Formula & Symmetry & Theory & Remark & Energy of mixing from Hf3MnN and Hf3VN in the Cmcm structure [meV/atom] \\
\hline
Hf$_{6}$MnVN$_{2}$ & Amm2 & PBEsol & doubtful: the cell and its end members may not have kept one structure & 18.38 \\